At the rev-vdW-DF2 level, W4SSe6Te in Cm (-1.5% biaxial strain in the (100) plane) shows a hole eff. mass (directional harmonic avg.) of 1.155 mₑ, a ΔE vs. the undeformed cell of 6.745 meV atom⁻¹ and a mean biaxial stress (tension positive) of -3.453 GPa. According to GGA-PBE, La2PbSiO6 in I4/m has a hole eff. mass (directional harmonic avg.) of 1.853 mₑ. According to GGA-PBE, RbBiTe2 in P63/mmc has a hole eff. mass (directional harmonic avg.) of 1.163 mₑ, a G_Hill of 13.87 GPa, a Hill-averaged Young's modulus of 34.98 GPa, an elastic constant C11 of 41.98 GPa and an elastic constant C12 of 15.54 GPa. At the LAK level, Cs2Pb2Br3I3 in Cmmm shows a hole eff. mass (directional harmonic avg.) of 0.190 mₑ. At the GGA-PBEsol level, AgCuCr2O4 in C2/m shows a hole eff. mass (directional harmonic avg.) of 1.239 mₑ and a maximum spin magnetic moment on a single atom of 2.363 μ_B. At the GGA-PBE level, La3NbO7 in Cmcm (-4.5% uniaxial strain along [100], other dimensions held) shows a hole eff. mass (directional harmonic avg.) of 2.564 mₑ and an axial stress under uniaxial loading (tensile positive) of -11.64 GPa. At the GGA-PBEsol level, GeSiO4 in P21/c (+1% uniaxial strain along [010]) shows a hole eff. mass (directional harmonic avg.) of 1.288 mₑ, a ΔE vs. the undeformed cell of 0.631 meV atom⁻¹ and an axial stress under uniaxial loading (tensile positive) of 2.460 GPa. At the revPBE level, Ca3ZnO4 in Pm-3m shows a hole eff. mass (directional harmonic avg.) of 1.088 mₑ. At the BLYP level, wurtzite AlN in P63mc (+2% uniaxial strain along [0001]) shows a hole eff. mass (directional harmonic avg.) of 0.762 mₑ, a ΔE vs. the undeformed cell of 4.542 meV atom⁻¹ and an axial stress under uniaxial loading (tensile positive) of 6.819 GPa. At the GGA-PBEsol level, MgZr2O5 in Cmcm (+1.5% biaxial strain in the (001) plane) (remark: doubtful) shows a hole eff. mass (directional harmonic avg.) of 1.062 mₑ. According to rVV10, MgSiSe3 in Cm (at 1.5 GPa) (remark: doubtful) has a hole eff. mass (directional harmonic avg.) of 0.609 mₑ. According to GGA-PBEsol, Ga4AlN5 in I-4m2 (+0.75% biaxial strain in the (100) plane) has a hole eff. mass (directional harmonic avg.) of 0.421 mₑ, a ΔE vs. the undeformed cell of 1.540 meV atom⁻¹ and a mean biaxial stress (tension positive) of 2.970 GPa. According to GGA-PBE, Cd2YNbO6 in Cc (on the lattice of Mg2YNbO6) (remark: doubtful) has a hole eff. mass (directional harmonic avg.) of 3.584 mₑ. According to DFT-LDA, BiScAl2O6 in I-42m (at 16 GPa) has a hole eff. mass (directional harmonic avg.) of 0.783 mₑ. At the GGA-PBE level, GeAl2SnO6 in R3 shows a hole eff. mass (directional harmonic avg.) of 1.895 mₑ. According to GGA-PBE, Y2Sc4InN7 in R3m (+3% biaxial strain in the (11-20) plane, other dimensions held) has a hole eff. mass (directional harmonic avg.) of 0.429 mₑ, a ΔE vs. the undeformed cell of 28.76 meV atom⁻¹ and a mean biaxial stress (tension positive) of 11.52 GPa. At the GGA-PBEsol level, Ga2GeSiO7 in Cm (remark: doubtful) shows a hole eff. mass (directional harmonic avg.) of 2.063 mₑ. At the GLLB-SC level, orthorhombic perovskite BaPbO3 (-1.5% uniaxial strain along [100], other dimensions held) (remark: doubtful: the differences between the cells may be largely numerical noise or rounding) shows a hole eff. mass (directional harmonic avg.) of 0.511 mₑ. According to GLLB-SC, Mo4Te3S5 in Cm (-1.5% biaxial strain in the (100) plane) has a hole eff. mass (directional harmonic avg.) of 2.957 mₑ. According to GGA-PBEsol, La2MoO6 in P-31m has a hole eff. mass (directional harmonic avg.) of 1.094 mₑ, a G_Hill of 41.18 GPa, a Hill-averaged Young's modulus of 113.8 GPa, an elastic constant C11 of 241.0 GPa and an elastic constant C12 of 165.9 GPa. At the GLLB-SC level, Na4SnO3 in Cc shows a hole eff. mass (directional harmonic avg.) of 2.183 mₑ. According to r2SCAN meta-GGA, Ga2PCl in P-6m2 has a hole eff. mass (directional harmonic avg.) of 1.012 mₑ. According to PBE+D3(BJ), CdZn3SeTe3 in P3m1 has a hole eff. mass (directional harmonic avg.) of 0.215 mₑ. According to r2SCAN meta-GGA, K2PbSnF6 in P4/mmm has a hole eff. mass (directional harmonic avg.) of 0.300 mₑ. At the GGA-PBEsol level, Li4PCl in R-3m (+1% biaxial strain in the (0001) plane) (remark: doubtful) shows a hole eff. mass (directional harmonic avg.) of 0.468 mₑ. At the GGA-PBE level, In4Al3GaS12 in R3 shows a hole eff. mass (directional harmonic avg.) of 0.699 mₑ. At the PBE+D3(BJ) level, Au2ClBr in I41md shows a hole eff. mass (directional harmonic avg.) of 1.026 mₑ. At the optB88-vdW level, Pb3SnI8 in P3m1 shows a hole eff. mass (directional harmonic avg.) of 0.937 mₑ. At the r2SCAN+rVV10 level, LaGaAl2O6 in R3 shows a hole eff. mass (directional harmonic avg.) of 2.071 mₑ. According to r2SCAN meta-GGA, In2GaAlO6 in R3 has a hole eff. mass (directional harmonic avg.) of 1.944 mₑ. According to PW91, Sr2ZrSnO6 in P4/m has a hole eff. mass (directional harmonic avg.) of 1.152 mₑ. According to GGA-PBEsol, GeHf2O6 in C222 (remark: doubtful) has a hole eff. mass (directional harmonic avg.) of 2.748 mₑ.